First-principles data

r2SCAN meta-GGA gives Ba2LaAuO6 in C2/m, No. 12 a magnetic moment per atom of 0.0 μB/atom.
r²SCAN+rVV10 gives Sc3Se4 in Pm-3m a net transport spin polarization along the majority-spin direction of 0.00 %, a root-mean-square band velocity at EF of 6.64 10⁵ m/s, a smallest principal plasma frequency of 3.52 eV, a ρλ product of 26.4 10⁻¹⁶ Ω m², a best-axis ρλ product of 26.4 10⁻¹⁶ Ω m² and a resistivity–mean free path product along the least favorable axis of 26.4 10⁻¹⁶ Ω m².
r2SCAN meta-GGA gives GdBO3 in R-3c a calculated density of 5.78 g/cm3, an energy above the convex hull of competing phases of 43 meV per atom and a cohesive energy per atom of 7.01 eV/atom.
r²SCAN+rVV10 gives ordered WSe1.5S0.5 in P63/mmc, No. 194 (temperature: 300) a r2SCAN BTE lattice thermal conductivity along c at room temperature of 2.64 W/m-K.
r2SCAN meta-GGA predicts that Mg2PbN in R-3m, No. 166 has a net transport spin polarization along the majority-spin direction of 0.00 %, a smallest principal plasma frequency of 1.47 eV, a plasma frequency maximized over polarization directions of 6.91 eV, a ρλ product of 16.7 10⁻¹⁶ Ω m², a best-axis ρλ product of 11.9 10⁻¹⁶ Ω m² and a resistivity–mean free path product along the least favorable axis of 87.0 10⁻¹⁶ Ω m².
r2SCAN meta-GGA gives Mg2ZnO3 in Immm (temperature: 300, grain: 20) a lattice thermal conductivity along the most conductive direction at room temperature (BTE, r2SCAN) of 19.81 W/m-K, a lattice contribution to the thermal conductivity at room temperature (directional average, single isotope per element, r2SCAN + BTE) of 17.72 W/m-K, a four-phonon contribution to the total scattering rate of heat-carrying phonons at room temperature (BTE, r2SCAN) of 10.6 %, a phonon mean-free-path at a normalised accumulated thermal conductivity of 0.5 at room temperature (Peierls–Boltzmann equation, r²SCAN) of 209.4 nm, a lattice contribution to the thermal conductivity along a at room temperature (Boltzmann transport, r2SCAN functional) of 19.81 W/m-K and a BTE-calculated b-direction phonon thermal conductivity κph at room temperature in r2SCAN of 16.34 W/m-K.
r2SCAN meta-GGA predicts that Fe2Co7Al2B8 in I-4m2 has a shear modulus G of 148 GPa and an E of 372 GPa.
anisotropic Eliashberg theory in r²SCAN predicts that TiNb6MoC8 in Fm-3m, No. 225 (spin-orbit: if heavy) has a r2SCAN superconducting critical temperature from the anisotropic Eliashberg equations with any spin–orbit coupling (SOC) correction applied of 11.4 K.